Computed values

(CO2)(C3N3Cl3) (space group #44)
functional: r²SCAN+D4
E_f: -0.34 eV atom⁻¹